Q: What does ωB97M-V/SMD//B3LYP-D4 with no outer waters give for [Au(C3H4N2)2]+ in aqueous media (linear, singlet, ligand bound by 2 ring N, protonated at ring N ×2; ligand, in any protonation state: imidazole)?
A: The Wiberg bond order of the Au–N(ring) bond is 0.40.